{"formula": "bare Mo(110)", "case": "surface Mo atom (bonded to 10 Mo, and to Mo and Cl of the adsorbate; 0.1 Å above the adsorbate-free surface's top heavy atom; one of 2 alike) beside reacted MoOCl4 (split into ClMoO (on Mo) and 3 × Cl (on Mo)), coverage 0.89 per nm²", "xc": "r²SCAN on r²SCAN+rVV10 geometries", "remark": "other products may be lower", "ground-state q_Bader(Mo) [e]": 0.20, "Bader charge of Mo with the core hole (hole charge included) [e]": -0.26}